Compound; Space group; Theory; Remark; Longitudinal speed of sound in a polycrystal [km/s]; Transverse speed of sound in a polycrystal [km/s]; Elastic Debye temperature [K]; observed
WPt12; No. 204; MACE-MPA-0 (machine-learned potential); -; 3.795; 1.724; 228.6; -
V2Ni3; Cmcm; PBEsol; -; 6.284; 3.099; 461.5; -
Ti6TlSnC2; No. 225; HSE06; -; 6.062; 3.122; 422.7; -
Al5InGa2P2As6; No. 8; PET-MAD-S 1.6+D3(BJ) (machine-learned potential); -; 5.468; 3.092; 362.2; -
ScAl4As3Se3; Pmm2; PBEsol; -; 4.080; 1.989; 227.4; -
TiV2Ru; F-43m; PET-OMAD-S (machine-learned potential); -; 5.851; 2.582; 364.4; -
La2Pt2Si3Ge; No. 38; PBEsol; -; 4.819; 2.631; 324.4; -
TiVWMn; No. 216; MACE-MPA-0 (machine-learned potential); -; 5.377; 2.507; 348.3; -
Cs2Rb2Cd4Sb3As; I4mm; PBEsol; -; 2.537; 1.437; 147.9; -
CsHg2TlTe2Se2; C2; PBEsol; -; 1.821; 0.971; 97.04; -
cubic perovskite SrSnO3; -; HSE06; -; 6.884; 3.975; 553.4; -
BaSr3Se3Te; No. 71; PBEsol; -; 3.932; 2.277; 234.5; -
L12-ordered AgCu3; -; MACE-MPA-0 (machine-learned potential); -; 4.364; 2.152; 301.6; -
cubic SrTiO3; -; AM05; -; 8.226; 4.852; 701.3; longitudinal speed of sound 8.029 km/s (perovskite, 298 K, Hill average of single-crystal elastic constants, ultrasonic pulse), transverse speed of sound 4.778 km/s (perovskite, 298 K, Hill average of single-crystal elastic constants, ultrasonic pulse), Debye temperature 689.6 K (perovskite, 298 K, from elastic constants, from room-temperature elastic constants)
MgHg2Hf3Ti3Ag3; Cmm2; r2SCAN; -; 4.002; 2.114; 263.1; -
LaInZnTe2Se; No. 6; PBEsol; -; 2.744; 1.622; 168.3; -
Ta2V4FeIr; No. 6; PBEsol; -; 5.730; 3.094; 427.0; -
MnPtGe; P-6m2; PBEsol; -; 4.086; 1.736; 238.8; -
Ta2WB6; No. 166; PBEsol; -; 6.688; 3.825; 609.5; -
ScRhCoIn; No. 216; SevenNet-0 (machine-learned potential); -; 4.405; 1.703; 227.9; -
Cr3Co5; No. 65; r2SCAN; doubtful; 5.717; 3.278; 478.7; -
MoWCo4Ni2; Cmmm; PBEsol; -; 6.321; 3.375; 500.4; -
Ta4CrW3N4; I4mm; PBEsol; -; 6.062; 3.429; 497.1; -
Ga3AlSb2As2; No. 38; MACE-MPA-0 (machine-learned potential); -; 4.298; 2.386; 265.0; -